Simulation summary

| formula | symmetry | system | functional | calculated band gap [eV] | measured |
|---|---|---|---|---|---|
| Cr3C2 | Cmcm | +1.2% uniaxial strain along [010] | HLE17 | 0.00 | unstrained Cr3C2 (Pnma): band gap = 0 eV (metallic, no gap) |